Computed values

Crystal & Case & Functional & Remark & Initial-state O 1s binding energy relative to the average for oxygen in the defect-free film [eV] & Initial-state ΔBE(O 1s) vs. the same atom without the defect [eV] \\
\hline
amorphous InGaZnO4 & O atom (bonded to 1 In and 2 Ga; 2.63 Å from the defect) at an O vacancy (charge +2; the missing O was bonded to 2 Ga and 1 Zn; nearest metals Zn at 1.6 Å, Ga at 2.3 Å, Ga at 2.3 Å, Ga at 2.6 Å and Ga at 3.2 Å) & r2SCAN meta-GGA & not checked against measurements; a learned potential made the glass; without the cell's charged background, about 0.2 eV higher per unit of positive charge; with the core hole its sign may differ & 0.43 & 0.33 \\